Calculated properties

Within HISS, the (10-11) surface of TaCo6Ge6 (space group P6/mmm) (11.2 Å film) is found to have a theoretical bandgap of 0.0 eV.
A sheet of PtV2S6 (space group C2/m) (2 layers) was studied in HSE06+D3(BJ), where its theoretical bandgap equals 0.0 eV.
Within HSE, a (11-20)-oriented RhAl3 surface (space group P63/mmc, no. 194) (4.3 Å film) is found to have a theoretical bandgap of 0.0 eV.
FePd8Cu2 (space group C2/m, no. 12) was studied in HSE12s, where its theoretical bandgap equals 0.0 eV.